{"compound": "hexagonal InN (P63mc) in which S substitutes for 1.39% of the N (dopant concentration 4.5×10²⁰ cm⁻³)", "system": "neutral dopants on a regular lattice, r2SCAN cell of the dopant-free crystal, SOC off", "method": "TASK on r²SCAN geometries", "remark": "not checked against measurements", "free-electron density normalized to the dopant density (n/N_dop)": 1}
{"compound": "tantalum-doped α-Ga2O3 (R-3c), 3.12% Ga-site substitution, 1.3×10²¹ cm⁻³", "system": "dopants neutral and periodically arranged, cell fixed at undoped r2SCAN, Wyckoff site symmetry 1, no SOC", "method": "DFT-r2SCAN", "remark": "not checked against measurements; another form is close in energy, and other methods may prefer it; one dopant per cell can't show mixed charge states", "free-electron density normalized to the dopant density (n/N_dop)": 1}
{"compound": "MgZnO2 (space group 26, Pmc2₁) with an Ce concentration of 6.6×10²⁰ cm⁻³ on Mg sites (3.12% of them)", "system": "ordered alloy, periodic dopants in charge state q = 0, undoped lattice parameters from r2SCAN, w/o SOC", "method": "TASK on r²SCAN geometries", "remark": "not checked against measurements; one dopant per cell can't show mixed charge states", "free-electron density normalized to the dopant density (n/N_dop)": 1}
{"compound": "Si-doped InAlP2 (P-4m2, 1.4×10²¹ cm⁻³, 12.5% of In sites substituted)", "system": "ordered alloy, periodic dopants in charge state q = 0, undoped lattice parameters from r2SCAN, w/o SOC", "method": "TASK on r²SCAN geometries", "remark": "not checked against measurements", "free-electron density normalized to the dopant density (n/N_dop)": 1}